Computed values

The reaction acetone → acetone* (bound by its C and its O, with one of the surface's OH pulled off it and onto the C in the product's settled form) on a-Al2O3 (7.2 OH/nm²) (1.11 nm² cell) was studied in optB88-vdW//r2SCAN+rVV10 (remark: r2SCAN+rVV10 missed its lab check on barriers; a lower path may exist; one patch of a glass that a learned potential made; the slab has a lower form), where its apparent barrier (transition state vs. separated reactants) equals -0.02 eV.
The reaction N-H* + RuO4 → N-RuO3(OH)* on Si(100)-(2×1), with one NH2 and one H on each dimer, and every NH2 on the same side of the row (1.18 nm² cell) was studied in r2SCAN+rVV10 (remark: this method missed its lab check on barriers), where its apparent barrier (transition state vs. separated reactants) equals 0.30 eV.